| crystal | space group | system | theory | remark | surface energy per unit area [J m⁻²] |
|---|---|---|---|---|---|
| CdMg2Sb6Sr3Zn3 | P31m, No. 157 | (11-22) facet | r2SCAN | - | 0.36 |
| Al3Hf2Ir | R-3m, No. 166 | (12-32) facet | r2SCAN | - | 2.12 |
| ZnInF3 | P63/mmc | (11-26) surface | r2SCAN | - | 0.33 |
| Al2CsF9Fe | C2/c, No. 15 | (021) facet | r2SCAN | may be polar | 0.77 |
| AuBiTe | C2/c, No. 15 | (110) facet | r²SCAN+rVV10 | - | 0.41 |
| Cs2Te2 | Pbam | (100) surface | r²SCAN+rVV10 | - | 0.21 |
| GeMn2O6 | C2/m, No. 12 | (001) facet | r2SCAN | - | 0.37 |
| NO2F | Cmcm | (310) surface | r²SCAN+rVV10 | - | 0.09 |
| Cs2Hf3O8 | Immm, No. 71 | (100) facet | r2SCAN | - | 0.00 |
| Ni4O8Tl | I4/m, No. 87 | (121) facet | r2SCAN | - | 1.06 |
| AsMgPd | F-43m, No. 216 | (100) facet | PBEsol | - | 1.04 |
| Pt2TiO6 | P2/m | (101) surface | r2SCAN | - | 0.54 |
| HfSn2Se4 | Pbam | (110) surface | r²SCAN+rVV10 | - | 0.18 |
| SSb2Se2 | P6_3mc, No. 186 | (10-14) facet | r²SCAN+rVV10 | - | 0.33 |
| FeWO4 | P2/c | (22-1) surface | r2SCAN | - | 0.63 |
| Cd3MgSb8 | C222, No. 21 | (100) facet | r²SCAN+rVV10 | - | 0.45 |
| Sr2ZrO4 | Pbca | (001) surface | r2SCAN | - | 0.81 |
| ThS2 | P4/nmm | (201) surface | r²SCAN+rVV10 | - | 0.59 |
| Ga3Ni3Si4 | Im-3m, No. 229 | (211) facet, no spin | r2SCAN | - | 1.03 |
| BeGa2O4 | Pnma, No. 62 | (100) facet | r2SCAN | - | 0.79 |
| CaPbLuTaO6 | P21 | (110) surface | r2SCAN | - | 1.02 |
| ZnBeTeSe | R3m | (01-18) surface | r²SCAN+rVV10 | - | 0.58 |
| AsIn4P3 | Amm2, No. 38 | (111) facet | r²SCAN+rVV10 | - | 0.95 |
| F2O5Sc4 | I4cm, No. 108 | (111) facet | r2SCAN | - | 0.88 |
| Cs2STe2 | Pnma, No. 62 | (011) facet | r²SCAN+rVV10 | - | 0.23 |
| CdMgS2 | R3m, No. 160 | (11-20) facet | r2SCAN | - | 0.56 |
| TlI3 (thallous triiodide) | P-3c1, No. 165 | (11-22) facet | r²SCAN+rVV10 | - | 0.23 |
| Fe4N (tetrairon mononitride) | I4/mmm, No. 139 | (101) facet | r2SCAN | - | 2.18 |
| As2Ru2Zn | P-4c2, No. 116 | (102) facet | r2SCAN | may be polar | 1.36 |
| B3Ca5FO9 | Cm, No. 8 | (11-1) facet | r2SCAN | - | 0.92 |
| ErZr3Ru4 | Im-3m | (211) surface | r2SCAN | - | 2.35 |
| Co5CdIn10 | Pm | (201) surface | r2SCAN | - | 0.89 |